DFT results

formula  symmetry  system  method  remark  result
reaction Al(CH₃)₃* → Al(CH₃)₂* + CH₃* on Al-terminated Al₃Ta(110) precovered with 3.6 N(CH₃)₂ per nm²  -  1.4 nm² cell  harmonic transition-state theory on optB88-vdW//rev-vdW-DF2  the same calculation in rev-vdW-DF2 missed its lab check on clean surfaces' barriers; the layer rearranges into a higher form than its reference, and a lower one may exist; the saddle has no imaginary mode on a rigid slab; the barrier may be too low, as DFT didn't follow the whole path; the saddle is mainly another motion than the bond's breaking  base-10 logarithm of the per-site reverse rate constant in s⁻¹ at 300 °C and unit coverages 4.4
amorphous SiO₂ surface model (OH coverage = 4.1 nm⁻²)  -  band of the Si-O stretch of OH bonded to Hf and Si (one mode per cell) at the reacting site before the step O-H* + O-HfBr3* → (O)2HfBr2* + HBr (earlier: HfBr4 binds at O-H and loses Br as HBr), 1.5 nm² cell  PBEsol  not checked against measurements; one small patch, and a learned potential made the glass  infrared band strength per cell for out-of-plane polarisation 18 km/mol
amorphous indium gallium zinc oxide with an atomic ratio of In:Ga:Zn = 2:3:1  -  Ga atom (bonded to 4 O; 3.50 Å from the defect) at an O vacancy with one H 2.1 Å away (charge -1; as H on metal; the missing O was bonded to 1 In and 2 Ga; the metals nearest to the vacant site are Ga at 1.6 Å, Ga at 1.6 Å, In at 2.3 Å, Ga at 3.5 Å and Ga at 3.8 Å)  HSE06 on r²SCAN geometries  such values missed their lab check; a learned potential made the glass; metals trap two of the electrons, and in HSE06 such forms are almost never as stable as charge +1  ⁷¹Ga C_Q 10.6 MHz
reaction Zr(CH3O)* → Zr* + CH3O* on Si-terminated ZrSi2(021) (axes c < a < b)  -  -  harmonic transition-state theory on RPBE//rev-vdW-DF2  a much lower path may exist  lg(k_fwd/s⁻¹) at 200 °C -8.8; lg(k_fwd/s⁻¹) at 300 °C -5.3; lg(k_fwd/s⁻¹) at 400 °C -2.8; base-10 logarithm of the per-site reverse rate constant in s⁻¹ at 300 °C and unit coverages 2.8
Cl-terminated Si(100)-(2×1) with 3.4 Cl per nm² replaced by F  -  one impact of a neutral 25 eV Ar atom, incident along the normal, on a line that passes 1.55 Å from F 1.5 Å above the top and 1.89 Å from Si at the top, slab at 0 K  r²SCAN molecular dynamics  not checked against measurements; one trajectory, not a mean  number of unhealed bond breaks in the slab 0.00
diamond-cubic Ge  Fd-3m  interstitial P, charge -1, no free-carrier scattering, 1e20 defects/cm³  r²SCAN + T-matrix and Boltzmann transport  this method missed its lab check on dopants that give free carriers; rough, as its electronic state depends on the k-points; rough, as an atom is too loosely held to be harmonic; sensitive to a small gap between the defect's levels  mean inverse phonon lifetime at 0.5 THz from defect-induced force-constant changes alone 0.056 ns⁻¹; mean inverse phonon lifetime at 1 THz from defect-induced force-constant changes alone 1.2 ns⁻¹; mean inverse phonon lifetime at 1.5 THz from defect-induced force-constant changes alone 32 ns⁻¹; mean inverse phonon lifetime at 2 THz from defect-induced force-constant changes alone 100 ns⁻¹; mean inverse phonon lifetime at 3 THz from defect-induced force-constant changes alone 72 ns⁻¹; mean inverse phonon lifetime at 4 THz from defect-induced force-constant changes alone 40 ns⁻¹
cassiterite (stannic oxide)  -  In on the Sn site complexed with an interstitial H atom, charge +1, spin 1/2, about C1 symmetry, nucleus: Sn with 6 O at 2.01 to 2.18 Å, 2.18 Å from the atom with the most spin  r²SCAN on HSE06 geometries  -  net spin within the atom's Voronoi cell -0.007 electrons
2H-aluminum nitride  -  B on the Al site complexed with a N-site vacancy, net spin 1 μB at charge 0 and 0 μB at charge -1  r2SCAN  a lower electronic state was found; one vibration describes it poorly; such barriers missed their lab check, and real ones can be far lower  classical thermal barrier for electron capture from the 1D configuration-coordinate model, starting charge state 0 0.28 eV; Eb (Marcus), electron capture, q = 0 0.11 eV; hole capture barrier from Marcus theory (initial charge state -1) 1.15 eV
Y-substituted polar orthorhombic Hf₀.₅Zr₀.₅O₂ with Y on 12.5% of cation sites and 3.12% of the O sites vacant to compensate it  -  clamped to the polar phase's (001) plane at -2% biaxial strain, in its own lowest orientation, one quasi-random Hf14Zr14Y4O62 cell  PBEsol  not checked against measurements  energy above the polar Pca2_1 film -23.4 meV per formula unit
Rh(hfac)(CO)2 adsorbed on Rh(111) precovered with 2.5 I per nm²  -  1.57 nm² cell, hfac: hexafluoroacetylacetonate  rev-vdW-DF2  this method missed its lab check on clean surfaces  ΔE_ads (negative for stable adsorption) -3.28 eV; coverage-induced change in adsorption energy from the clean surface (positive if weaker) 0.10 eV
S on O's site near the interface of amorphous HfO2 on monolayer MoS2  -  1.4 Å into the amorphous HfO2 from interface 2, at a site bonded to 4 Hf  TASK  one site in one model; a metastable level in HSE06; includes a wider rearrangement of the stack; the same calculation in HSE06 missed its lab check  CTL (+1/0) referenced to the VBM of single-layer MoS₂ 0.72 eV
hafnon (hafnium orthosilicate)  -  diffusion of the S(O)-V(O) complex, path: the lowest for long-range travel, charge 0  HSE06  not checked against measurements  ΔP_min, lowest principal value of the transition-state elastic dipole tensor less the orientational average of the ground-state one (P > 0 for expansion) -9.4 eV; middle eigenvalue of ΔP = P_saddle − ⟨P_ground state⟩, with ⟨ ⟩ the average over orientations (positive for lattice expansion) -1.1 eV; max. principal value of the migration dipole tensor, transition state minus orientational average of the ground state (> 0 for expansion) 24.7 eV
wurtzite gallium(III) nitride  -  Ca on the Ga site complexed with P on the N site, net spin 1 μB at charge +2 and 0 μB at charge +1, in a metastable form at charge +2  HSE06  it has rearranged away from the named sites; one charge is never the lowest (negative U)  charge-state transition level (2+/+) referenced to the VBM 0.06 eV; charge-state transition level (2+/+) under the CBM 3.16 eV
Al at the coincidence interface of Mo(110) with Ti(0001)  -  one solute atom per 1.05 nm², matched at 15:14 surface cells, rotated by 0.4°, Ti strained by 1.4% and -0.6%  PBEsol  not checked against measurements; an idealized interface, with no sites tried inside the Ti; the partner has distorted; a lower, rearranged form isn't counted; may depend strongly on the coverage  segregation energy at the most stable site, relative to a substitutional site in bulk Mo (negative = favorable segregation) -0.76 eV
Al8Mo3  C2/m  interstitial C next to a vacancy of Al, vacancy on the 4i Al site whose nearest neighbor is Al at 2.68 Å, cell with β = 101°  r²SCAN + defect scattering theory  not checked against measurements; only the initial slope, as a whole at.% may add far less; may not be converged with the cell's size  direction-averaged residual resistivity per atomic percent in the dilute limit 7150 μΩ cm per at.%; a-axis residual resistivity per atomic percent in the dilute limit 5430 μΩ cm per at.%; residual resistivity increase per at.% of defects along [010], dilute limit 9890 μΩ cm per at.%; dilute-limit defect resistivity per at.% for current along c 6230 μΩ cm per at.%
second intermediate in the aqueous cleavage of the Si-N bond of Si(OH)2F-NHSiH3 (a cluster model of silicon nitride) by HF with H3PO4  -  3 further explicit waters, etchant at 1 mol/L, its parts already together, associative path; at this point: adduct  B3LYP-D4/C-PCM  -  Si–N distance to the leaving group 1.986 Å
rutile germania  P4₂/mnm, tetragonal  Hg on the Ge site, charge 0, spin 1, about D2h symmetry, nucleus: O with 2 Ge at 1.84 Å and 1 Hg at 2.06 Å, 2.06 Å from the atom with the most spin, mean of 2 alike  r²SCAN on HSE06 geometries  in a test radical the isotropic part was over 25% off the all-electron value  ¹⁷O A_iso -50.1 MHz; electron–nuclear dipolar coupling constant T for ¹⁷O (A∥ = A_iso + 2T) -15.9 MHz
an N vacancy near the interface of Al2SiO5 on GaN(0001)  -  0.8 Å into the GaN from interface 2, the N face, (000-1), of GaN against Al2SiO5, at a site bonded to 3 Ga + 1 Si  HSE06  one site in one model; includes a wider rearrangement of the stack; this method missed its lab check  ε(+3/+1) − E_VBM, GaN 0.75 eV; depth of the (+3/+1) level below the GaN conduction band minimum 2.46 eV; ε(+3/+1) − E_VBM, a-Al₂SiO₅ 1.70 eV; E_CBM(a-Al₂SiO₅) − ε(+3/+1) 4.02 eV
oxygen vacancy near the GeO₂/Ge(110) interface  -  4.4 Å into the amorphous GeO2 from interface 1, at a site bonded to 2 Ge  HSE06  one site in one model; this method missed its lab check  Fermi contact coupling of 73Ge at the atom carrying the most spin, charge state +1 -669.5 MHz
zinc-blende aluminum arsenide  F4̄3m, cubic  O on the As site complexed with an interstitial H atom, charge +2  r2SCAN  such values missed their lab check; one k-point can split like atoms by about 0.3 eV  initial-state As 3d BE shift vs. the perfect crystal (avg. of 2 atoms, 3.2 Å from defect center) 0.52 eV; As 3d EB(defective) − EB(pristine) in the initial-state picture for an atom 3.4 Å from the defect centre 0.91 eV; initial-state As 3d BE shift vs. the perfect crystal (avg. of 2 atoms, 3.9 Å from defect center) 0.66 eV; initial-state As 3d BE shift vs. the perfect crystal (avg. of 2 atoms, 4.0 Å from defect center) 0.56 eV; initial-state As 3d BE shift vs. the perfect crystal (avg. of 2 atoms, 4.4 Å from defect center) 0.80 eV; As 3d EB(defective) − EB(pristine) in the initial-state picture for an atom 5.0 Å from the defect centre 0.78 eV
beta-Ga2O3  C2/m  Sr on Ga's site, on the Ga site with 6 O neighbours at a mean 2.00 Å, net spin 2 μB at charge +1 and 1 μB at charge 0, in a metastable form at charge 0  HISS  the same atoms are lower as another defect; such values missed their lab check  vertical luminescence energy for conduction-band electron capture, initial defect charge +1 2.73 eV
pristine Cu(111) slab  -  band of the symmetric Mo-Cl stretch of Cl bonded to Cu and Mo (one mode per cell) at the reacting site after the step MoO2Cl2 → MoOCl2* + O*, 0.9 nm² cell  rev-vdW-DF2  such values missed their lab check in r2SCAN+rVV10; the product may have lower forms  ν̃_harm 332 cm^-1
wurtzite zinc(II) oxide  P6₃mc, hexagonal  P on the O site, net spin 0 μB at charge +1 and 1 μB at charge 0  r2SCAN  one charge is never the lowest (negative U); the spin is unsure; a lower electronic state was found; one vibration describes it poorly; such values missed their lab check  SHR in charge state +1, from the geometry of charge state 0 10; energy of the effective phonon mode at charge +1, 1D configuration coordinate for the +1/0 transition 37 meV; energy of the effective phonon mode at charge 0, 1D configuration coordinate for the +1/0 transition 31 meV
amorphous indium gallium zinc oxide with an atomic ratio of In:Ga:Zn = 3:2:1  -  O atom (bonded to 1 In, 1 Ga and 2 Zn; to 1 Ga and 2 Zn without the defect; 3.30 Å from the defect) at an O vacancy holding one H (charge +1; as H on metal; the missing O was bonded to 1 In, 1 Ga and 1 Zn; nearest metals Ga at 1.7 Å, In at 2.0 Å, Zn at 3.2 Å, Ga at 3.2 Å and In at 3.7 Å)  r2SCAN  not checked against measurements; a learned potential made the glass; includes a lasting rearrangement of the glass; without the cell's charged background, about 0.2 eV higher per unit of positive charge; with the core hole its sign may differ  initial-state chemical shift of the O 1s binding energy from its mean in the defect-free film 0.25 eV; ΔEB(O 1s, initial state) with respect to the same site in the defect-free cell 0.54 eV